Task: estimate the r2SCAN meta-GGA result for the intrinsic I_2 fault on the (0001) plane in boron nitride (BN) (P63mc) (repeated every 50 Å) (remark: not checked against measurements; a shift away from the gap comes only from the repetition).
Answer: theoretical narrowing of the energy gap E_g -0.043 eV, valence band edge shift with respect to the perfect crystal -0.001 eV and conduction band offset relative to the perfect crystal (positive upward) 0.043 eV

Q: What does HSE06 hybrid DFT give for B_{Ge} in α-germanium monotelluride (R3m)?
A: The nearest-neighbour B–Te distance, charge state +1 is 2.19 angstrom, the B displacement from the ideal lattice site, charge state +1 is 1.10 angstrom, the nearest-neighbour B–Te distance, charge state 0 is 2.25 angstrom, the B displacement from the ideal lattice site, charge state 0 is 0.85 angstrom, the nearest-neighbour B–Te distance, charge state -1 is 2.40 angstrom and the B displacement from the ideal lattice site, charge state -1 is 0.45 angstrom.